Computed values

Q: What does r2SCAN meta-GGA give for the Pt 4f core level of Nb1 Pt1 [Pmma, No. 51] (reference: platinum, in space group 225)?
A: The binding energy with respect to EF is 72.21 eV, the BE shift is 1.14 eV, the initial-state contribution to the binding energy shift is 0.67 eV and the core-level shift due to final-state effects is 0.47 eV.

Task: estimate the r2SCAN meta-GGA result for the Au 4f core level of Au3 Pd12 Sb1 [P4/mmm, No. 123] (reference: gold, in space group 225).
Answer: binding energy with respect to EF 83.37 eV, BE shift -0.63 eV, initial-state contribution to the binding energy shift -0.56 eV and core-level shift due to final-state effects -0.07 eV

Q: What does r2SCAN meta-GGA give for the Ge 3d core level of Cu2 Ge2 Y1 [I4/mmm, No. 139] (reference: germanium, in space group 227)?
A: The binding energy with respect to EF is 28.79 eV, the BE shift is -0.57 eV, the initial-state contribution to the binding energy shift is -0.27 eV and the core-level shift due to final-state effects is -0.30 eV.

Q: What does r2SCAN meta-GGA give for the Fe 2p core level of kagome Fe3Sn2 (reference: LaFePO, in space group 129)?
A: The binding energy with respect to EF is 707.15 eV, the BE shift is 0.35 eV, the initial-state contribution to the binding energy shift is 0.28 eV and the core-level shift due to final-state effects is 0.07 eV.

Task: estimate the HSE06 hybrid DFT result for the Ta 4f7/2 core level of C2 Ta1 Ti1 [P4/mmm, No. 123].
Answer: binding energy with respect to EF 23.21 eV

Q: What does r2SCAN meta-GGA give for the Ag 3d core level of CuAl2-type AgIn2 (reference: silver, in space group 225)?
A: The binding energy with respect to EF is 368.94 eV, the BE shift is 0.64 eV, the initial-state contribution to the binding energy shift is 0.65 eV and the core-level shift due to final-state effects is -0.01 eV.

Q: What does r2SCAN meta-GGA give for the Ge 3d core level of Ca2 Ge3 Pt1 [P6/mmm, No. 191] (reference: germanium, in space group 227)?
A: The binding energy with respect to EF is 28.70 eV, the BE shift is -0.66 eV, the initial-state contribution to the binding energy shift is -0.37 eV and the core-level shift due to final-state effects is -0.29 eV.

Task: estimate the r2SCAN meta-GGA result for the Au 4f core level of L12-ordered CuAu3 (reference: gold, in space group 225).
Answer: binding energy with respect to EF 84.10 eV, BE shift 0.10 eV, initial-state contribution to the binding energy shift 0.13 eV and core-level shift due to final-state effects -0.03 eV

Task: estimate the r2SCAN meta-GGA result for the Nb 3d core level of Nb3 Ni1 Se6 [P6322, No. 182] (reference: niobium, in space group 229).
Answer: binding energy with respect to EF 203.43 eV, BE shift 1.13 eV, initial-state contribution to the binding energy shift 1.28 eV and core-level shift due to final-state effects -0.15 eV

Task: estimate the HSE06 hybrid DFT result for the Ru 3d5/2 core level of cubic SrRuO3 [Pm-3m, No. 221].
Answer: binding energy with respect to EF 279.12 eV

Task: estimate the r2SCAN meta-GGA result for the Sc 2p core level of Ga2 Mg1 Sc2 [P4/mbm, No. 127] (reference: scandium, in space group 194).
Answer: binding energy with respect to EF 398.58 eV, BE shift 0.28 eV, initial-state contribution to the binding energy shift 0.20 eV and core-level shift due to final-state effects 0.08 eV

Task: estimate the HSE06 hybrid DFT result for the Al 2p3/2 core level of Ir2Al9 [P21/c].
Answer: binding energy with respect to EF 72.81 eV

Q: What does r2SCAN meta-GGA give for the N 1s core level of Ti8ON7 [Fm-3m] (reference: TiN, in space group 225)?
A: The binding energy with respect to EF is 397.37 eV, the BE shift is 0.20 eV, the initial-state contribution to the binding energy shift is 0.12 eV and the core-level shift due to final-state effects is 0.08 eV.

Task: estimate the r2SCAN+U result for the V 2p3/2 core level of cubic BaVO3.
Answer: binding energy with respect to EF 515.00 eV

Task: estimate the HSE06 hybrid DFT result for the Ba 3d5/2 core level of Ba2 Nb5 O9 [P4/mmm, No. 123].
Answer: binding energy with respect to EF 776.54 eV

Task: estimate the r2SCAN+U result for the O 1s core level of La4 Ni3 O10 [I4/mmm, No. 139].
Answer: binding energy with respect to EF 528.41 eV

Q: What does HSE06 hybrid DFT give for the Y 3d5/2 core level of AlB2-type YB2 [P6/mmm]?
A: The binding energy with respect to EF is 153.46 eV.

Task: estimate the r2SCAN meta-GGA result for the Si 2p core level of Al3 Fe2 Si1 [Fd-3m, No. 227] (reference: silicon, in space group 227).
Answer: binding energy with respect to EF 99.20 eV, BE shift 0.41 eV, initial-state contribution to the binding energy shift 0.53 eV and core-level shift due to final-state effects -0.12 eV

Q: What does r2SCAN meta-GGA give for the Pd 3d core level of paolovite (Pd2Sn) (reference: palladium, in space group 225)?
A: The binding energy with respect to EF is 336.36 eV, the BE shift is 1.28 eV, the initial-state contribution to the binding energy shift is 0.57 eV and the core-level shift due to final-state effects is 0.71 eV.

Task: estimate the r2SCAN meta-GGA result for the In 3d core level of In3 Pd2 [P-3m1, No. 164] (reference: indium, in space group 139).
Answer: binding energy with respect to EF 443.97 eV, BE shift 0.07 eV, initial-state contribution to the binding energy shift -0.02 eV and core-level shift due to final-state effects 0.09 eV

Q: What does r2SCAN meta-GGA give for the Pt 4f core level of L12 Pt3Sn [Pm-3m, No. 221] (reference: platinum, in space group 225)?
A: The binding energy with respect to EF is 71.51 eV, the BE shift is 0.44 eV, the initial-state contribution to the binding energy shift is -0.08 eV and the core-level shift due to final-state effects is 0.51 eV.

Task: estimate the HSE06 hybrid DFT result for the Ca 2p3/2 core level of CaAu2Ge2 [I4/mmm].
Answer: binding energy with respect to EF 345.66 eV

Task: estimate the r2SCAN meta-GGA result for the Sn 3d core level of Cu2 Sn1 Te3 [Imm2, No. 44] (reference: white tin, in space group 141).
Answer: binding energy with respect to EF 486.06 eV, BE shift 1.16 eV, initial-state contribution to the binding energy shift 0.99 eV and core-level shift due to final-state effects 0.17 eV

Q: What does HSE06 hybrid DFT give for the Nb 3d5/2 core level of C3 Nb2 Zr2 [C2/m, No. 12]?
A: The binding energy with respect to EF is 202.25 eV.